Simulation summary

At the HSE06 ΔSCF on r2SCAN+rVV10 geometries level, a surface Al atom (bonded to 3 N, and to N of the adsorbate; 1.7 Å below the adsorbate-free surface's top heavy atom) beside intact adsorbed HNMe2 on AlN(0001) slab with three F adatoms per four first-layer Al atoms (coverage 1.00 per nm²) (remark: its lab check passed, but had no case like this; the slab has an unscreened polarization field; the slab's own field lowers the top's lines by roughly 0.55 eV against the substrate's; a bond of the surface opens) shows a ΔBE(Al 2p3/2) vs. the substrate peak of 0.11 eV. At the r2SCAN ΔSCF on r2SCAN+rVV10 geometries level, a surface Al atom (bonded to 4 O and F, and to F of the adsorbate; 3.2 Å below the adsorbate-free surface's top heavy atom) beside reacted F2 (split into 2 × F (on Al)) on amorphous Al2O3 with 7.2 F per nm² (coverage 0.90 per nm²) (remark: its lab check passed, but had no case like this; one small patch, and a learned potential made the glass; the surface is metastable, as it has a lower form; other products may be lower) shows a ΔBE(Al 2p3/2) vs. the substrate peak of -0.21 eV, an initial-state term of ΔEB(Al 2p3/2) relative to the substrate line of -0.37 eV and a screening component of the substrate-referenced aluminum 2p3/2 binding-energy shift of 0.16 eV. At the PBEsol ΔSCF on r2SCAN+rVV10 geometries level, an Al atom (in CH3AlCl; bonded to C and Cl, and to 2 Cl of the surface) of reacted AlMe2Cl (split into CH3AlCl2 (with Cl from the slab, on Cl) and CH3 (on Si)) on chlorine-passivated Si0.5Ge0.5(100)-2×1 surface (one Cl on each dimer atom) (coverage 0.82 per nm²) (remark: not checked against measurements; one random arrangement of the alloy; other products may be lower) shows an Al 2p3/2 core-level shift (CLS) referenced to Al coordinated by 2 C and Cl in the free AlMe2Cl molecule of -0.86 eV. According to HSE06 ΔSCF on r2SCAN+rVV10 geometries, an Al atom (in AlCl2; bonded to 2 Cl, and to 2 O of the surface) of the adsorbed product of the step O-H* + AlCl3 → O-AlCl2* + HCl on a-HfO2 with OH coverage of 6.7 nm⁻² (coverage 0.84 per nm²) (remark: not checked against measurements; one small patch, and a learned potential made the glass; the product may have lower forms) has an Al 2p3/2 binding energy shift relative to Al bonded to 3 Cl in gas-phase AlCl3 of -3.89 eV. According to r2SCAN ΔSCF on r2SCAN+rVV10 geometries, an Al atom (in C2H6AlO; bonded to O and C, and to 2 O of the surface) of the adsorbed product of the step O-AlEt2* + H2O → O-AlEt(OH)* + C2H6 (earlier: AlEt3 monomer binds at O-H and loses Et as C2H6) on hydroxylated hexagonal La2O3(0001), with 10.0 OH per nm² (coverage 0.83 per nm²) (remark: not checked against measurements; one of several forms of this termination; the surface is metastable, as it has a lower form; the product may have lower forms; a little less sure, as it converged slowly) has an Al 2p3/2 binding energy shift with respect to Al bound to 3 C in gas-phase triethylaluminum of -1.97 eV and a final-state (screening) part of the Al 2p3/2 shift (relative to Al bonded to 3 C in gaseous AlEt3) of -0.92 eV.